Relaxed structures from a DFT study of a Si vacancy near the interface of Al2O3 on 4H-SiC(0001)

They can include metastable forms and reference structures, such as a clean host or a free molecule. Learned potentials proposed many of the starting structures, and made any amorphous part.

A periodic cell (Al50C75H4O81Si74, charge +2), relaxed in r2SCAN:
284
Lattice="11.0974 0 0 -0.4268 11.0892 0 0.2194 0.2714 24.2736" pbc="T T T"
C 8.182 0.793 0.121
C 10.331 3.071 0.221
C 7.316 3.753 0.212
C 4.293 4.474 0.227
C 0.448 8.206 0.197
C 8.709 8.927 0.238
C 5.601 9.612 0.234
C 0.082 0.086 0.289
C 5.185 1.524 0.333
C 6.48 6.672 0.264
C 3.418 7.518 0.3
C 2.62 10.464 0.336
C 2.235 2.333 0.395
C 1.29 5.227 0.376
C 9.458 5.979 0.424
Si 6.938 8.409 0.661
Si 6.496 0.273 0.803
Si 8.609 2.522 0.782
Si 4.722 6.243 0.812
Si 9.02 10.695 0.834
Si 0.473 1.838 0.881
Si 5.614 3.287 0.856
Si 7.736 5.445 0.898
Si 1.69 7.005 0.863
Si 0.893 9.888 0.88
Si 3.508 1.064 1.005
Si 2.64 4.058 1.01
Si 10.702 4.73 1.043
Si 9.932 7.696 0.965
Si 3.949 9.151 0.974
C 6.47 0.25 2.721
C 8.587 2.524 2.721
C 9.052 10.667 2.736
C 3.503 1.004 2.847
C 0.503 1.797 2.778
C 5.593 3.306 2.764
C 7.698 5.515 2.781
C 4.724 6.447 2.842
C 1.723 6.948 2.779
C 9.887 7.717 2.822
C 0.947 9.912 2.775
C 2.629 4.02 2.857
C 10.7 4.733 2.878
C 4.014 9.001 2.903
Si 1.767 0.548 3.431
Si 9.875 1.316 3.397
Si 6.887 2.037 3.38
Si 8.982 4.239 3.44
Si 5.996 5.052 3.438
Si 8.2 7.212 3.398
Si 10.321 9.439 3.418
Si 7.369 10.197 3.376
Si 3.918 2.769 3.454
Si 0.902 3.506 3.469
Si 2.988 5.752 3.461
Si 0.037 6.458 3.467
C 4.73 7.812 3.549
Si 2.15 8.642 3.451
Si 4.367 10.837 3.464
C 5.043 7.898 5.049
C 7.279 10.137 5.245
C 1.742 0.545 5.311
C 9.847 1.29 5.289
C 6.863 2.016 5.275
C 3.883 2.767 5.327
C 0.884 3.498 5.337
C 8.98 4.24 5.315
C 6 4.982 5.306
C 2.996 5.719 5.325
C 0.022 6.463 5.334
C 8.116 7.21 5.265
C 2.144 8.672 5.317
C 10.279 9.432 5.296
C 4.309 10.895 5.322
Si 6.821 8.422 5.849
Si 6.435 0.299 5.924
Si 3.446 1.042 5.945
Si 0.458 1.772 5.949
Si 8.561 2.513 5.938
Si 5.592 3.252 5.938
Si 7.703 5.471 5.934
Si 4.71 6.19 5.916
Si 9.843 7.712 5.931
Si 3.849 9.179 5.915
Si 0.881 9.916 5.948
Si 8.999 10.653 5.919
Si 2.588 3.987 5.96
Si 10.694 4.73 5.959
Si 1.725 6.95 5.974
C 6.813 8.422 7.741
C 6.43 0.289 7.794
C 3.446 1.037 7.814
C 0.459 1.768 7.823
C 8.553 2.515 7.815
C 5.594 3.263 7.81
C 2.593 3.992 7.831
C 10.695 4.729 7.829
C 7.714 5.487 7.801
C 4.722 6.227 7.793
C 1.729 6.942 7.838
C 9.832 7.702 7.794
C 3.869 9.157 7.796
C 0.884 9.898 7.817
C 8.979 10.652 7.791
Si 8.121 0.786 8.447
Si 5.158 1.534 8.436
Si 4.305 4.489 8.446
Si 6.43 6.703 8.447
Si 8.539 8.925 8.418
Si 5.568 9.656 8.45
Si 10.699 11.126 8.444
Si 2.171 2.266 8.465
Si 10.264 2.996 8.451
Si 7.294 3.773 8.466
Si 1.306 5.214 8.477
Si 9.417 5.981 8.452
Si 3.437 7.442 8.46
Si 0.445 8.173 8.461
Si 2.588 10.406 8.455
C 8.1 0.78 10.333
C 5.159 1.547 10.298
C 10.252 2.982 10.325
C 4.309 4.487 10.334
C 9.434 5.998 10.315
C 6.441 6.705 10.326
C 3.432 7.437 10.348
C 0.456 8.158 10.344
C 8.54 8.933 10.295
C 5.562 9.649 10.346
C 10.705 11.11 10.319
C 2.18 2.272 10.365
C 7.303 3.797 10.373
C 1.307 5.198 10.371
C 2.591 10.414 10.351
Si 0.454 1.755 10.915
Si 8.535 2.501 10.91
Si 5.604 3.264 10.932
Si 4.743 6.218 10.95
Si 8.973 10.651 10.912
Si 6.386 0.286 10.979
Si 3.472 1.057 10.967
Si 2.606 3.998 10.96
Si 10.667 4.725 10.954
Si 7.761 5.545 11.039
Si 1.727 6.914 10.974
Si 9.829 7.72 10.959
Si 6.847 8.421 10.993
Si 3.858 9.157 10.959
Si 0.886 9.875 10.956
H 0.483 1.704 12.387
H 4.721 6.196 12.439
O 10.556 4.675 12.535
O 9.057 10.732 12.542
O 6.166 0.322 12.604
O 3.621 1.141 12.64
O 8.42 2.442 12.566
O 5.592 3.19 12.598
O 2.762 4.011 12.635
O 1.817 6.869 12.632
O 9.721 7.906 12.606
O 6.885 8.3 12.59
O 3.744 9.244 12.608
O 0.877 9.678 12.596
O 7.964 5.726 12.662
Al 4.243 10.813 13.479
Al 3.994 2.892 13.579
Al 8.087 7.441 13.559
Al 9.357 4.105 13.687
Al 1.997 8.479 13.682
Al 10.163 9.433 13.695
Al 9.562 1.045 13.756
Al 6.897 2.374 13.767
Al 2.549 5.424 13.938
O 10.325 2.621 14.141
O 10.493 11.125 14.398
O 7.957 1.032 14.605
O 5.146 1.952 14.64
O 7.735 3.78 14.595
O 8.685 8.922 14.614
O 2.712 10.148 14.596
O 3.93 4.394 14.73
O 2.874 7.088 14.726
O 0.459 8.737 14.769
O 2.05 1.711 14.863
Al 1.108 11.086 14.864
O 1.259 4.564 14.961
Al 0.708 2.817 15.059
O 9.757 5.236 15.066
O 5.152 10.463 15.136
O 7.615 6.83 15.243
Al 7.932 5.146 15.738
Al 6.691 11.175 15.777
Al 0.135 5.504 15.984
Al 3.824 9.62 16.065
Al 4.753 1.38 16.25
Al 8.151 8.386 16.22
Al 4.448 4.402 16.414
Al 2.848 7.167 16.485
O 10.968 2.392 16.639
O 0.983 6.891 16.645
Al 0.381 8.617 16.591
O 0.599 10.688 16.607
O 6.24 4.392 16.758
O 4.537 8.012 16.82
O 2.312 8.888 16.842
O 6.41 1.377 16.902
O 7.371 10.014 16.905
O 3.478 11.127 17.031
O 4.065 2.78 17.134
O 9.712 8.465 17.15
O 8.876 5.058 17.334
O 3.264 5.541 17.264
Al 0.243 0.942 17.559
O 0.342 4.708 17.641
Al 6.864 2.952 17.681
O 7.305 7.448 17.723
Al 10.042 3.569 17.755
Al 1.927 10.442 17.854
O 8.539 2.611 18.092
Al 5.639 7.783 18.189
O 1.849 1.1 18.392
Al 1.882 5.177 18.398
Al 8.656 6.48 18.365
Al 3.287 2.12 18.57
O 0.589 9.085 18.626
O 9.671 11.214 18.55
Al 7.126 10.316 18.682
O 5.555 9.477 18.9
Al 9.904 9.089 18.96
O 10.64 2.615 19.248
O 2.394 3.566 19.198
O 2.725 9.975 19.337
Al 9.167 1.458 19.403
O 6.184 3.46 19.358
O 9.829 7.255 19.43
O 4.605 1.196 19.492
O 5.369 6.459 19.511
O 7.375 0.809 19.583
O 8.192 9.31 19.62
O 1.71 6.439 19.678
Al 4.322 10.482 19.661
O 8.145 5.526 19.79
Al 1.79 8.43 19.831
Al 6.488 5.115 19.933
Al 1.037 2.83 20.102
Al 5.95 2.043 20.443
O 3.36 8.114 20.659
Al 9.451 6.301 20.925
Al 4.436 6.878 21.03
O 10.219 9.69 20.963
O 1.559 1.369 21.056
O 9.645 1.141 21.213
O 0.707 4.173 21.189
Al 1.528 5.81 21.412
Al 8.525 9.191 21.397
O 4.523 10.326 21.438
Al 11.198 0.252 21.484
O 1.38 9.163 21.522
O 4.468 2.564 21.631
O 3.444 5.472 21.619
O -0.044 6.859 21.734
O 7.233 2.342 21.8
O 6.454 5.145 21.796
O 8.301 7.402 21.753
O 5.724 7.862 21.873
O 9.272 4.699 22.029
Al 3.038 9.342 22.049
O 7.272 10.345 22.006
Al 3.029 1.443 22.137
Al 8.277 0.94 22.366
Al 7.681 3.958 22.507
Al 0.014 8.545 22.494
Al 5.748 9.581 22.48
Al 3.978 4.078 22.627
Al 6.89 6.774 22.567
Al 10.868 4.19 22.721
O 0.447 0.358 23.144
O 9.399 9.178 23.114
O 2.831 10.961 23.088
O 2.656 2.821 23.202
O 1.24 5.251 23.225
O 3.544 8.09 23.168
H 5.376 1.798 23.512
H 9.729 6.285 23.609

A periodic cell (Al50C75H4O81Si74, charge +1, net moment 1 μB), relaxed in r2SCAN:
284
Lattice="11.0974 0 0 -0.4268 11.0892 0 0.2194 0.2714 24.2736" pbc="T T T"
C 8.183 0.795 0.122
C 10.332 3.072 0.224
C 7.316 3.754 0.215
C 4.293 4.47 0.227
C 0.454 8.205 0.2
C 8.714 8.927 0.237
C 5.605 9.612 0.237
C 0.083 0.089 0.289
C 5.185 1.522 0.331
C 6.487 6.676 0.27
C 3.429 7.518 0.309
C 2.62 10.463 0.339
C 2.232 2.333 0.397
C 1.294 5.229 0.379
C 9.462 5.98 0.425
Si 6.947 8.413 0.696
Si 6.495 0.271 0.808
Si 8.609 2.523 0.787
Si 4.731 6.238 0.841
Si 9.022 10.695 0.838
Si 0.472 1.838 0.887
Si 5.611 3.284 0.86
Si 7.737 5.448 0.903
Si 1.7 7.006 0.875
Si 0.892 9.89 0.889
Si 3.507 1.063 1.008
Si 2.641 4.056 1.019
Si 10.706 4.734 1.049
Si 9.936 7.697 0.97
Si 3.952 9.158 0.994
C 6.471 0.252 2.721
C 8.587 2.526 2.723
C 9.048 10.669 2.737
C 3.498 1.006 2.847
C 0.497 1.796 2.781
C 5.593 3.299 2.763
C 7.702 5.514 2.783
C 4.702 6.394 2.83
C 1.722 6.948 2.782
C 9.888 7.718 2.824
C 0.932 9.913 2.778
C 2.617 4.012 2.861
C 10.7 4.734 2.881
C 3.967 9.025 2.897
Si 1.762 0.544 3.428
Si 9.871 1.314 3.397
Si 6.884 2.033 3.377
Si 8.981 4.244 3.439
Si 5.986 5.059 3.422
Si 3.012 5.756 3.447
Si 8.196 7.218 3.393
Si 2.171 8.653 3.439
Si 10.319 9.442 3.416
Si 7.365 10.185 3.365
Si 4.36 10.824 3.449
Si 3.911 2.769 3.45
Si 0.902 3.504 3.469
Si 0.044 6.462 3.467
C 4.761 7.82 3.543
C 5.064 7.906 5.097
C 7.285 10.137 5.242
C 1.742 0.544 5.311
C 9.847 1.29 5.29
C 6.862 2.017 5.275
C 3.882 2.765 5.326
C 0.883 3.497 5.339
C 8.979 4.24 5.316
C 5.994 4.989 5.301
C 2.995 5.719 5.324
C 0.022 6.462 5.336
C 8.121 7.213 5.263
C 2.143 8.67 5.317
C 10.279 9.433 5.296
C 4.307 10.886 5.317
Si 6.803 8.417 5.838
Si 6.433 0.293 5.913
Si 3.45 1.036 5.936
Si 0.459 1.771 5.945
Si 8.559 2.513 5.932
Si 5.59 3.259 5.929
Si 7.698 5.477 5.924
Si 4.702 6.212 5.915
Si 9.841 7.711 5.925
Si 3.854 9.156 5.913
Si 0.885 9.91 5.942
Si 8.995 10.65 5.913
Si 2.59 3.993 5.952
Si 10.693 4.731 5.954
Si 1.728 6.95 5.964
C 6.82 8.424 7.748
C 6.43 0.287 7.791
C 3.446 1.035 7.812
C 0.459 1.768 7.823
C 8.553 2.514 7.814
C 5.593 3.264 7.808
C 2.593 3.992 7.83
C 10.694 4.729 7.829
C 7.713 5.488 7.798
C 4.72 6.223 7.801
C 1.729 6.941 7.837
C 9.833 7.702 7.794
C 3.866 9.159 7.804
C 0.884 9.898 7.818
C 8.979 10.652 7.791
Si 8.12 0.785 8.441
Si 5.158 1.533 8.428
Si 10.264 2.995 8.446
Si 4.306 4.49 8.443
Si 9.416 5.982 8.447
Si 6.429 6.706 8.444
Si 8.537 8.924 8.416
Si 5.569 9.653 8.446
Si 10.699 11.125 8.439
Si 2.172 2.266 8.458
Si 7.293 3.775 8.459
Si 1.307 5.215 8.471
Si 3.438 7.442 8.459
Si 0.446 8.172 8.457
Si 2.589 10.404 8.453
C 8.1 0.779 10.332
C 5.16 1.546 10.296
C 10.253 2.982 10.323
C 4.309 4.484 10.335
C 9.435 5.998 10.315
C 6.442 6.703 10.33
C 0.457 8.158 10.345
C 8.541 8.933 10.298
C 10.704 11.11 10.318
C 2.18 2.272 10.364
C 7.304 3.796 10.371
C 1.308 5.198 10.371
C 3.432 7.437 10.352
C 5.563 9.649 10.35
C 2.591 10.415 10.355
Si 0.454 1.755 10.91
Si 8.536 2.501 10.905
Si 5.604 3.263 10.927
Si 10.668 4.724 10.95
Si 4.743 6.216 10.948
Si 8.973 10.65 10.908
Si 6.386 0.286 10.977
Si 3.472 1.057 10.964
Si 2.606 3.997 10.956
Si 7.762 5.544 11.037
Si 1.728 6.915 10.973
Si 9.83 7.721 10.957
Si 6.848 8.42 10.993
Si 3.858 9.157 10.957
Si 0.886 9.876 10.954
H 0.483 1.703 12.384
H 4.718 6.19 12.439
O 10.56 4.673 12.533
O 9.058 10.732 12.542
O 6.167 0.328 12.605
O 3.623 1.145 12.64
O 8.421 2.442 12.565
O 5.596 3.19 12.596
O 2.763 4.012 12.635
O 1.816 6.869 12.634
O 9.723 7.904 12.608
O 6.888 8.296 12.592
O 3.742 9.245 12.609
O 0.874 9.681 12.597
O 7.971 5.719 12.664
Al 4.242 10.816 13.476
Al 4.001 2.897 13.57
Al 8.091 7.437 13.557
Al 9.353 4.107 13.678
Al 1.999 8.482 13.677
Al 10.161 9.435 13.69
Al 9.56 1.047 13.751
Al 6.898 2.371 13.762
Al 2.549 5.425 13.934
O 10.321 2.623 14.142
O 10.485 11.125 14.402
O 7.956 1.031 14.605
O 5.144 1.956 14.64
O 7.734 3.778 14.596
O 8.687 8.919 14.617
O 2.712 10.147 14.597
O 3.931 4.395 14.73
O 2.875 7.088 14.727
O 0.461 8.747 14.77
O 2.041 1.701 14.871
Al 1.1 11.074 14.865
O 1.26 4.561 14.962
Al 0.705 2.814 15.058
O 9.758 5.234 15.063
O 5.152 10.464 15.136
O 7.616 6.828 15.243
Al 7.937 5.145 15.737
Al 6.689 11.177 15.778
Al 0.136 5.501 15.983
Al 3.824 9.62 16.064
Al 4.749 1.381 16.249
Al 8.151 8.387 16.222
Al 4.446 4.401 16.415
Al 2.845 7.167 16.486
O 10.965 2.394 16.641
O 0.979 6.893 16.639
Al 0.377 8.62 16.594
O 0.595 10.684 16.61
O 6.237 4.39 16.761
O 4.535 8.011 16.824
O 2.312 8.887 16.841
O 6.407 1.38 16.902
O 7.369 10.015 16.905
O 3.476 11.128 17.028
O 4.061 2.78 17.137
O 9.709 8.464 17.154
O 8.88 5.064 17.333
O 3.261 5.54 17.265
Al 0.241 0.942 17.559
O 0.344 4.709 17.642
Al 6.859 2.952 17.69
O 7.3 7.448 17.723
Al 10.042 3.572 17.759
Al 1.927 10.441 17.856
O 8.536 2.619 18.095
Al 5.636 7.783 18.197
O 1.849 1.098 18.388
Al 1.883 5.176 18.405
Al 8.655 6.484 18.367
O 9.666 11.22 18.547
Al 3.286 2.117 18.575
O 0.591 9.083 18.627
Al 7.127 10.315 18.686
O 5.554 9.478 18.901
Al 9.907 9.089 18.974
O 10.639 2.618 19.248
O 2.391 3.563 19.199
O 2.727 9.976 19.338
Al 9.163 1.461 19.406
O 6.178 3.464 19.364
O 9.831 7.252 19.431
O 4.606 1.194 19.492
O 5.367 6.463 19.518
O 7.376 0.809 19.576
O 8.19 9.304 19.62
O 1.711 6.438 19.68
Al 4.324 10.479 19.675
O 8.144 5.526 19.787
Al 1.792 8.432 19.839
Al 6.486 5.119 19.945
Al 1.033 2.833 20.109
Al 5.939 2.05 20.456
O 3.363 8.116 20.662
Al 9.451 6.299 20.93
O 10.218 9.698 20.945
O 1.556 1.369 21.05
Al 4.439 6.884 21.052
O 9.641 1.146 21.211
O 0.704 4.177 21.191
Al 1.531 5.811 21.421
Al 8.529 9.192 21.403
O 4.527 10.324 21.446
Al 11.193 0.254 21.486
O 1.38 9.158 21.526
O 4.46 2.564 21.631
O 3.444 5.47 21.619
O -0.042 6.86 21.733
O 7.231 2.345 21.799
O 6.459 5.151 21.799
O 8.304 7.403 21.752
O 5.735 7.868 21.872
O 9.274 4.698 22.026
O 7.275 10.349 22.003
Al 3.018 1.441 22.146
Al 3.039 9.339 22.065
Al 8.276 0.943 22.375
Al 7.681 3.961 22.516
Al 0.023 8.537 22.513
Al 5.754 9.582 22.498
Al 3.972 4.078 22.64
Al 6.895 6.783 22.583
Al 10.869 4.193 22.73
O 0.443 0.375 23.142
O 9.41 9.181 23.107
O 2.821 10.959 23.084
O 2.646 2.823 23.199
O 1.242 5.254 23.225
O 3.555 8.078 23.168
H 5.375 1.794 23.511
H 9.731 6.287 23.61

A periodic cell (Al50C75H4O81Si74, net moment 2 μB), relaxed in r2SCAN:
284
Lattice="11.0974 0 0 -0.4268 11.0892 0 0.2194 0.2714 24.2736" pbc="T T T"
C 8.18 0.791 0.122
C 10.326 3.068 0.229
C 7.314 3.755 0.225
C 4.288 4.457 0.229
C 6.475 6.66 0.224
C 0.458 8.188 0.227
C 8.727 8.921 0.153
C 5.581 9.622 0.162
C 0.081 0.087 0.285
C 5.189 1.513 0.344
C 3.423 7.501 0.295
C 2.618 10.453 0.337
C 2.228 2.323 0.404
C 1.29 5.218 0.387
C 9.454 5.976 0.429
Si 6.959 8.424 0.623
Si 6.494 0.24 0.812
Si 8.601 2.518 0.794
Si 4.739 6.232 0.825
Si 9.014 10.674 0.825
Si 0.466 1.831 0.895
Si 5.612 3.275 0.867
Si 7.719 5.467 0.912
Si 1.704 6.992 0.891
Si 0.89 9.886 0.889
Si 3.51 1.053 1.009
Si 2.639 4.046 1.024
Si 9.911 7.699 0.97
Si 3.964 9.149 0.966
Si 10.696 4.731 1.054
C 6.496 0.187 2.729
C 8.582 2.529 2.728
C 9.045 10.651 2.73
C 3.505 0.997 2.849
C 0.493 1.791 2.787
C 5.599 3.284 2.769
C 7.689 5.569 2.795
C 4.698 6.386 2.826
C 1.715 6.94 2.791
C 9.872 7.727 2.824
C 0.94 9.911 2.778
C 2.614 4.004 2.866
C 10.692 4.734 2.885
C 3.972 9.009 2.884
Si 1.766 0.54 3.427
Si 9.858 1.296 3.391
Si 6.89 1.992 3.375
Si 3.916 2.761 3.449
Si 8.96 4.269 3.437
Si 5.993 5.06 3.421
Si 3.011 5.751 3.447
Si 8.128 7.359 3.421
Si 2.176 8.647 3.432
Si 10.321 9.442 3.41
Si 7.386 10.018 3.386
Si 4.376 10.805 3.442
Si 0.893 3.501 3.47
Si 0.022 6.47 3.462
C 4.766 7.81 3.539
C 5.071 7.901 5.098
C 1.744 0.54 5.313
C 9.847 1.284 5.291
C 6.862 2.008 5.278
C 3.884 2.76 5.328
C 0.883 3.494 5.342
C 8.976 4.238 5.319
C 5.998 4.986 5.306
C 2.999 5.715 5.327
C 0.021 6.461 5.337
C 8.133 7.204 5.306
C 2.147 8.667 5.315
C 10.28 9.43 5.3
C 7.292 10.143 5.282
C 4.313 10.879 5.317
Si 6.444 0.284 5.918
Si 3.456 1.028 5.932
Si 0.458 1.766 5.94
Si 8.559 2.508 5.926
Si 5.595 3.255 5.924
Si 2.592 3.988 5.949
Si 10.691 4.73 5.95
Si 7.704 5.48 5.93
Si 4.707 6.208 5.913
Si 9.838 7.705 5.933
Si 6.818 8.418 5.856
Si 3.86 9.151 5.91
Si 0.884 9.905 5.939
Si 8.991 10.647 5.92
Si 1.729 6.947 5.958
C 6.428 0.285 7.803
C 3.448 1.031 7.813
C 0.46 1.764 7.824
C 8.553 2.51 7.816
C 5.594 3.259 7.81
C 2.594 3.988 7.831
C 10.695 4.726 7.83
C 7.713 5.481 7.81
C 4.723 6.22 7.805
C 1.731 6.939 7.837
C 9.839 7.701 7.807
C 6.819 8.419 7.769
C 3.869 9.155 7.807
C 0.887 9.895 7.82
C 8.985 10.649 7.803
Si 8.121 0.78 8.442
Si 5.16 1.53 8.43
Si 10.264 2.992 8.443
Si 4.308 4.486 8.44
Si 9.416 5.98 8.449
Si 8.539 8.921 8.423
Si 10.701 11.121 8.441
Si 2.173 2.262 8.454
Si 7.294 3.77 8.459
Si 1.308 5.212 8.467
Si 6.431 6.701 8.451
Si 3.44 7.438 8.458
Si 0.448 8.17 8.458
Si 5.57 9.65 8.453
Si 2.591 10.4 8.451
C 8.099 0.776 10.337
C 5.159 1.544 10.301
C 10.252 2.98 10.325
C 4.309 4.481 10.337
C 9.436 5.995 10.319
C 6.443 6.697 10.341
C 8.543 8.93 10.307
C 10.706 11.108 10.323
C 2.179 2.269 10.364
C 7.303 3.791 10.375
C 1.309 5.196 10.37
C 3.434 7.433 10.355
C 0.46 8.156 10.35
C 5.563 9.645 10.36
C 2.592 10.413 10.357
Si 0.455 1.753 10.91
Si 8.534 2.497 10.904
Si 5.603 3.26 10.929
Si 10.671 4.722 10.948
Si 8.974 10.648 10.91
Si 6.385 0.284 10.98
Si 3.472 1.056 10.963
Si 2.606 3.995 10.954
Si 7.766 5.536 11.038
Si 4.743 6.212 10.951
Si 1.73 6.911 10.973
Si 9.832 7.718 10.96
Si 6.849 8.416 10.998
Si 3.857 9.154 10.961
Si 0.887 9.874 10.955
H 0.484 1.705 12.384
H 4.712 6.184 12.443
O 10.568 4.673 12.532
O 9.055 10.732 12.545
O 6.163 0.327 12.609
O 3.619 1.145 12.641
O 8.415 2.443 12.565
O 5.592 3.19 12.601
O 2.76 4.012 12.635
O 1.816 6.866 12.637
O 9.725 7.9 12.613
O 6.89 8.285 12.598
O 3.736 9.243 12.615
O 0.873 9.679 12.6
O 7.985 5.702 12.67
Al 4.237 10.817 13.477
Al 3.992 2.896 13.573
Al 8.099 7.435 13.56
Al 9.557 1.054 13.747
Al 9.342 4.123 13.667
Al 1.996 8.486 13.679
Al 10.162 9.438 13.692
Al 6.894 2.377 13.763
Al 2.547 5.432 13.929
O 10.314 2.632 14.132
O 10.486 11.134 14.397
O 7.954 1.035 14.604
O 5.137 1.956 14.643
O 7.73 3.782 14.6
O 8.688 8.92 14.617
O 2.708 10.159 14.597
O 3.928 4.4 14.731
O 2.875 7.094 14.726
O 0.458 8.747 14.774
O 2.038 1.718 14.858
Al 1.1 11.09 14.864
Al 0.697 2.828 15.046
O 1.257 4.573 14.957
O 9.756 5.241 15.056
O 5.15 10.462 15.132
O 7.613 6.829 15.238
Al 7.936 5.149 15.742
Al 6.685 11.18 15.774
Al 0.131 5.509 15.982
Al 3.824 9.624 16.065
Al 8.142 8.389 16.221
Al 4.747 1.389 16.255
Al 4.444 4.407 16.415
Al 2.844 7.173 16.485
O 10.959 2.41 16.626
O 0.981 6.897 16.637
Al 0.372 8.621 16.601
O 0.591 10.7 16.603
O 6.236 4.393 16.762
O 4.533 8.011 16.821
O 2.313 8.895 16.833
O 6.407 1.386 16.899
O 7.362 10.016 16.895
O 3.475 11.132 17.026
O 4.057 2.787 17.137
O 9.701 8.457 17.153
O 8.892 5.087 17.33
O 3.259 5.545 17.263
Al 0.232 0.962 17.553
O 0.347 4.715 17.637
Al 6.853 2.956 17.699
O 7.291 7.448 17.712
Al 10.041 3.585 17.755
Al 1.918 10.448 17.85
O 8.533 2.643 18.098
Al 5.631 7.789 18.201
O 1.845 1.109 18.374
Al 1.882 5.18 18.407
Al 8.664 6.512 18.366
O 9.634 11.235 18.502
Al 3.281 2.125 18.578
O 0.591 9.08 18.595
Al 7.121 10.323 18.677
O 5.539 9.494 18.88
Al 9.906 9.125 18.976
O 10.65 2.612 19.226
O 2.387 3.569 19.199
O 2.704 9.993 19.341
Al 9.158 1.468 19.401
O 6.17 3.472 19.364
O 9.84 7.269 19.44
O 4.604 1.204 19.479
O 5.358 6.469 19.515
O 7.375 0.82 19.561
O 8.169 9.289 19.594
O 1.701 6.436 19.682
Al 4.309 10.487 19.662
O 8.142 5.545 19.776
Al 1.774 8.436 19.837
Al 6.485 5.131 19.941
Al 1.031 2.833 20.11
Al 5.926 2.061 20.465
O 3.353 8.12 20.64
O 10.216 9.778 20.816
Al 9.447 6.308 20.933
O 1.562 1.369 21.035
Al 4.427 6.891 21.06
O 9.644 1.182 21.209
O 0.695 4.17 21.193
Al 1.535 5.796 21.426
Al 8.569 9.21 21.374
O 4.522 10.328 21.423
Al 11.189 0.265 21.487
O 1.363 9.144 21.533
O 4.45 2.558 21.629
O 3.441 5.459 21.61
O -0.035 6.844 21.739
O 8.309 7.424 21.747
O 7.224 2.354 21.797
O 6.457 5.159 21.784
O 5.727 7.888 21.847
O 9.267 4.704 22.023
O 7.306 10.364 21.969
Al 3.04 9.33 22.062
Al 3.004 1.432 22.155
Al 8.28 0.957 22.378
Al 7.67 3.974 22.527
Al 5.777 9.611 22.463
Al 3.967 4.071 22.647
Al 6.889 6.803 22.565
Al 0.076 8.475 22.571
Al 10.859 4.191 22.737
O 9.509 9.217 23.024
O 0.472 0.438 23.137
O 3.502 8.019 23.144
O 2.821 10.944 23.076
O 2.641 2.816 23.204
O 1.243 5.245 23.229
H 5.387 1.775 23.523
H 9.713 6.278 23.614
